Calculations on the reaction O-SiH2(OH)* + H2O → O-SiH(OH)2* + H2 (co-reactant's ligand exchange; following O-H* + SiH2(NEt2)2 → O-SiH2(NEt2)* + HNEt2 and then O-SiH2(NEt2)* + H2O → O-SiH2(OH)* + HNEt2; the grafted Si is bonded to one O of the surface) on α-cristobalite SiO2(101) with 4.9 single silanols per nm² (1.63 nm² cell) with r2SCAN+rVV10 yield a lower bound on the transition state's imaginary frequency of 913 cm-1.
Calculations on platinum substituting for silicon in 4H-SiC (4H structure, defect on Si_h with net charge -1 and 3 unpaired electrons) with PBEsol (partly with r2SCAN force constants) + T-matrix (remark: not checked against measurements; the defect's scattering is probably a little low; a charged defect's resonance can depend on the cell's size; leaves out scattering by the defect's spin or reorientation; from a small supercell, whose images affect the defect strongly) yield a lowest resonant phonon-scattering frequency (sharp or broad, from the scattering phase shifts) of 2.8 THz.
Calculations on osmium substituting for titanium in rutile (TiO2) (charge +2, spin 1, about C2h symmetry, nucleus: Ti with 6 O at 1.92 to 2.01 Å, 3.6 Å from the atom with the most spin, mean of 2 alike) with r2SCAN on HSE06 geometries (remark: not checked against measurements) yield a quadrupole coupling eQVzz/h of ⁴⁷Ti of -19.4 MHz.
With r2SCAN, we obtain for a complex of titanium substituting for molybdenum and nitrogen substituting for sulfur in 2H-MoS2 in No. 194 (2H polytype, at the measured lattice, charge -1, Cs symmetry, local vibrational mode: the 4th highest of 5, mostly of atoms other than the defect's N, in a phonon gap) (remark: its lab check passed, but had no case like this) an isotope shift of the harmonic wavenumber (¹⁵N in place of ¹⁴N at the defect's N) of -0.6 cm-1.
With CCSD(T)//ωB97X-D3(BJ), we obtain for the gas-phase ion-pair formation e⁻ + Sn(NMe2) → Sn⁻ + NMe2⁺ (rearranged) + e⁻ (remark: not checked against measurements) a thermochemical threshold energy at 0 K of 7.08 eV.
Calculations on an extra Sn atom in amorphous HfO2 (charge +2, Fermi level at mid-gap, mean over cells' lowest sites) with DD-PBE0 on r2SCAN geometries (remark: not checked against measurements; a learned potential made the glass; the glass settled further in some cells) yield a solution energy (against a free Sn atom) of -2.46 eV.
With LDA, we obtain for antipolar orthorhombic (Pbca) Hf0.5Zr0.5O2 with Mg on 6.25% of the cation sites and compensating vacancies on 3.12% of the O sites (clamped to the polar phase's (111) plane at 0% biaxial strain, in its own lowest orientation, one quasi-random Hf15Zr15Mg2O62 cell) (remark: not checked against measurements) a shortest edge of the pseudocubic cell of 4.968 Å, a middle edge of the pseudocubic cell of 5.039 Å and a longest edge of the pseudocubic cell of 5.169 Å.
Calculations on the aqueous equilibrium [Mn(C2O4)(H2O)4] ⇌ [Mn(C2O4)(OH)(H2O)3]⁻ + H⁺ (ligand, in any protonation state: oxalate) with LC-ωPBE-D3(BJ)/SMD//B3LYP-D4 with no outer waters and a literature proton hydration energy (remark: the same calculation in ωB97M-V/SMD missed its lab check; the method's mean absolute error on like measurements is 4.1 log units) yield a pKa at 25 °C of 14.1.
Calculations on an O atom (bonded to 2 Ga and 1 Zn at 1.81 to 1.95 Å) in amorphous ternary oxide containing gallium and zinc in a mole ratio of 2 to 1 (pristine structure from quench run 4) with r2SCAN with semicore states (remark: such values missed their lab check; a learned potential made the glass) yield a quadrupole coupling C_Q of ¹⁷O of 6.36 MHz.
With transition-state theory on HSE06-D3(BJ)//r2SCAN+rVV10 with a ωB97M-V cluster correction, we obtain for the etch step (*Si)2(*SiCl)SiCl + CF3(g) → (*Si)(*SiCl)SiCl(CF3) + *Si• (CF3• breaking the Si-Si back bond) on (2×1) Si(100) with one chlorine atom chemisorbed on each atom of the surface dimers (periodic slab with a lateral area of 1.18 nm²) (remark: r2SCAN+rVV10 missed its lab check on barriers; a higher saddle may lie on the way; a lower path may exist; semilocal DFT tends to lower or remove radicals' barriers) a log10 of the rate of crossing the barrier in s⁻¹ (from the gas at 1 Torr, per free site, 25 °C) of -15.9, a log10 of the rate of crossing the barrier in s⁻¹ (from the gas at 1 Torr, per free site, 250 °C) of -8.7, a log10 of the rate of crossing the barrier in s⁻¹ (from the gas at 1 Torr, per free site, 600 °C) of -4.6 and a log10 of the rate constant of crossing the barrier in s⁻¹ (from the adsorbed state, 25 °C) of -6.6.
Calculations on a free-standing (-111) film of 6 cation layers cut from monoclinic (P21/c) Hf0.5Zr0.5O2 (Hf and Zr in alternate planes, with 2 H2O taken up on each face, doped with 1 Ti for Hf per 44 Å² cell, dopants in the second cation layer at the face with the higher vacuum level before doping) with r2SCAN+rVV10 (remark: not checked against measurements; sensitive to the arrangement of H; the k-mesh can miss a band edge) yield an ionisation energy (face with the higher vacuum level before doping) of 6.68 eV, an ionisation energy (face with the lower vacuum level before doping) of 6.47 eV, an electron affinity (face with the higher vacuum level before doping) of 3.30 eV, an electron affinity (face with the lower vacuum level before doping) of 3.08 eV and a calculated band gap (counting any surface states) of 3.38 eV.
Calculations on cleavage through a sheet of La on Rh sites in the (111) plane of Rh in Fm-3m (4.0 La per nm² or 1 per 4 primitive cells of the plane, neutral cell, cut between atomic planes 2.19 Å apart) with r2SCAN (remark: not checked against measurements; r2SCAN probably overstates the clean faces' magnetism) yield a change in the rigid work of separation per La atom (from the pure crystal's) of -1.62 eV, a peak traction (in rigid separation) of 24.0 GPa and a relative change in the peak traction (from the pure crystal's) of -30.6 %.